Simulation summary

C32H26Mn2N4O10 (P-1) / r2SCAN+rVV10 / magnetization M 0.07 μB per atom
PrSbO4 (P21/c) / DFT (r2SCAN) / Sb–O nearest-neighbor distance 1.94 Å / Pr–O nearest-neighbor distance 2.35 Å